Simulation summary

1. CaZnAs (C2/m): PET-OMAD-S (machine-learned potential) bulk modulus 52 GPa
2. Sc6Zn2CS (C2/m): r2SCAN meta-GGA bulk modulus 82 GPa
3. Cs4Na4Tl4Bi3Sb (R3m): PET-MAD-S 1.6 (machine-learned potential) bulk modulus 14 GPa
4. Ir2CoAl (P3m1): DFT (PBEsol) bulk modulus 257 GPa
5. Cu3NiV4O14 (P1): MACE-MPA-0 (machine-learned potential) bulk modulus 54 GPa
6. NiAu2In (I4/mmm): SevenNet-l3i5 (machine-learned potential) bulk modulus 135 GPa
7. Sn2GeSiO8 (P2/m): DFT (PBEsol) bulk modulus 225 GPa
8. LaYGa2 (P4/mmm): PET-OMat-S (machine-learned potential) bulk modulus 58 GPa